Computed values

[transition-state theory on HSE06-D3(BJ)//r2SCAN+rVV10 with a ωB97M-V cluster correction] dried amorphous SiO2, with strained, exposed Si and 1.4 free OH per nm², reaction O-H* + Si2Cl6 → O-Si(SiCl3)Cl2* + HCl (first ligand exchange; SiCl3 = trichlorosilyl), computational cell spanning 1.45 nm^2 (remark: r2SCAN+rVV10 missed its lab check on barriers; one patch of a glass that a learned potential made): log10 of the rate of crossing the barrier in s⁻¹ (from the gas at 1 Torr, per free site, 100 °C) = -1.8, log10 of the rate of crossing the barrier in s⁻¹ (from the gas at 1 Torr, per free site, 200 °C) = -1.7, log10 of the rate of crossing the barrier in s⁻¹ (from the gas at 1 Torr, per free site, 300 °C) = -1.6, log10 of the rate of crossing the barrier in s⁻¹ (from the gas at 1 Torr, per free site, 400 °C) = -1.5
[transition-state theory on HSE06-D3(BJ)//r2SCAN+rVV10] Ge(111), with one H on each top Ge atom, etch step (*Ge)GeF3 + HF(g) → *GeH + GeF4(g) (HF breaking the last Ge-Ge back bond), 1.25 nm² cell (remark: r2SCAN+rVV10 missed its lab check on barriers): log10 of the rate of crossing the barrier in s⁻¹ (from the gas at 1 Torr, per free site, 25 °C) = -28.0, log10 of the rate of crossing the barrier in s⁻¹ (from the gas at 1 Torr, per free site, 250 °C) = -14.9, log10 of the rate of crossing the barrier in s⁻¹ (from the gas at 1 Torr, per free site, 600 °C) = -7.8, log10 of the rate constant of crossing the barrier in s⁻¹ (from the adsorbed state, 25 °C) = -23.3, log10 of the rate constant of crossing the barrier in s⁻¹ (from the adsorbed state, 250 °C) = -8.2, log10 of the rate constant of crossing the barrier in s⁻¹ (from the adsorbed state, 600 °C) = -0.1
[transition-state theory on RPBE//r2SCAN+rVV10] otherwise H-terminated Si(001)-(2×1), reaction SiF4(g) → SiF3* + F* (dissociative adsorption) at neighbouring atoms of two dimers in one row (bare Si and bare Si), 2.36 nm² simulation cell (remark: r2SCAN+rVV10 missed its lab check on barriers): log10 of the rate of crossing the barrier in s⁻¹ (from the gas at 1 Torr, per free site, 400 °C) = -2.5, log10 of the rate of crossing the barrier in s⁻¹ (from the gas at 1 Torr, per free site, 600 °C) = -1.3, log10 of the rate of crossing the barrier in s⁻¹ (from the gas at 1 Torr, per free site, 800 °C) = -0.5, log10 of the rate of crossing the barrier in s⁻¹ (from the gas at 1 Torr, per free site, 1000 °C) = 0.1
[transition-state theory on rev-vdW-DF2//r2SCAN+rVV10] Si3N4 (amorphous, surface NH2: 4.3 nm⁻², surface NH: 4.3 nm⁻²), etch step (*N)SiF3 + HF(g) → *NH + SiF4(g) (HF breaking the last Si-N back bond, with a neighbouring group of the surface as the proton's relay; once the site has reacted with 2 HF), Si site with initial Si-F bond lengths of 1.57, 1.58 and 1.59 Å and Si-N of 1.68 Å, cleavage of the 1.68 Å bond, 1.16 nm² surface cell (remark: r2SCAN+rVV10 missed its lab check on barriers; a higher saddle may lie on the way; its edge-sharing tetrahedra may be unusually reactive; one patch of a glass that a learned potential made; one site of one small amorphous model; the reference surface relaxed to a lower form; the surface is metastable, as it has a lower form): log10 of the rate of crossing the barrier in s⁻¹ (from the gas at 1 Torr, per free site, 250 °C) = 4.3, log10 of the rate of crossing the barrier in s⁻¹ (from the gas at 1 Torr, per free site, 600 °C) = 3.3, log10 of the rate constant of crossing the barrier in s⁻¹ (from the adsorbed state, 25 °C) = 3.2, log10 of the rate constant of crossing the barrier in s⁻¹ (from the adsorbed state, 250 °C) = 6.8, log10 of the rate constant of crossing the barrier in s⁻¹ (from the adsorbed state, 600 °C) = 8.8